fluorite-type CoSi<sub>2</sub>(110) slab (space group Fm-3m), d<sub>slab</sub> = 9.5 Å by DFT (PBEsol) -> density of states within about 0.2 eV of the Fermi level 0.553 states/eV per atom
TaN, (10-10) film, about 8 Å thick, with Zr for the outermost Ta by r2SCAN meta-GGA -> density of states within about 0.2 eV of the Fermi level 0.376 states/eV per atom